{"formula": "tetragonal Pd2La2Sb", "sg": "P4/mbm, No. 127", "xc": "r2SCAN meta-GGA", "ρ × λ (worst axis) [×10⁻¹⁶ Ω m²]": 34.4}
{"formula": "Au2AsTe", "sg": "Cm", "xc": "r2SCAN+rVV10", "ρ × λ (worst axis) [×10⁻¹⁶ Ω m²]": 78.9}
{"formula": "Hf2Mo3B4", "sg": "Pnma", "xc": "r2SCAN meta-GGA", "ρ × λ (worst axis) [×10⁻¹⁶ Ω m²]": 46.2}
{"formula": "Ce3TaO6Br3", "sg": "P63/m", "xc": "r2SCAN+U", "ρ × λ (worst axis) [×10⁻¹⁶ Ω m²]": 173, "spin polarization P of the electric current [%]": 100}
{"formula": "YSc2Fe", "sg": "P4/mmm", "xc": "r2SCAN meta-GGA", "ρ × λ (worst axis) [×10⁻¹⁶ Ω m²]": 20.8, "spin polarization P of the electric current [%]": 26}
{"formula": "hexagonal Au2Pt3La", "sg": "P6/mmm, No. 191", "xc": "r2SCAN meta-GGA", "ρ × λ (worst axis) [×10⁻¹⁶ Ω m²]": 19.3}
{"formula": "tetragonal Al4Ga3CuSr2", "sg": "P-4m2, No. 115", "xc": "r2SCAN meta-GGA", "ρ × λ (worst axis) [×10⁻¹⁶ Ω m²]": 54.2}
{"formula": "rhombohedral Zn7Nb6", "sg": "R-3m, No. 166", "xc": "r2SCAN meta-GGA", "ρ × λ (worst axis) [×10⁻¹⁶ Ω m²]": 37.9}
{"formula": "orthorhombic Au5Sr2Sb3", "sg": "Ibam, No. 72", "xc": "r2SCAN+rVV10", "ρ × λ (worst axis) [×10⁻¹⁶ Ω m²]": 35.6}
{"formula": "Nb4InGaB2", "sg": "P-6m2", "xc": "r2SCAN meta-GGA", "ρ × λ (worst axis) [×10⁻¹⁶ Ω m²]": 28.7}
{"formula": "tetragonal Cu3PtCa2Ge4", "sg": "P-4m2, No. 115", "xc": "r2SCAN meta-GGA", "ρ × λ (worst axis) [×10⁻¹⁶ Ω m²]": 21.8}
{"formula": "Co3GeSi2", "sg": "P6/mmm", "xc": "r2SCAN meta-GGA", "ρ × λ (worst axis) [×10⁻¹⁶ Ω m²]": 49.3}
{"formula": "MoRh6Pt", "sg": "P4/mmm", "xc": "r2SCAN meta-GGA", "ρ × λ (worst axis) [×10⁻¹⁶ Ω m²]": 7.76}
{"formula": "YIr6B5", "sg": "C2/m", "xc": "r2SCAN meta-GGA", "ρ × λ (worst axis) [×10⁻¹⁶ Ω m²]": 38.9}
{"formula": "hexagonal Al2FeZr3Hf3", "sg": "P-62m, No. 189", "xc": "r2SCAN meta-GGA", "ρ × λ (worst axis) [×10⁻¹⁶ Ω m²]": 36.0}
{"formula": "hexagonal ZrMg6Y", "sg": "P-6m2, No. 187", "xc": "r2SCAN meta-GGA", "ρ × λ (worst axis) [×10⁻¹⁶ Ω m²]": 25.0}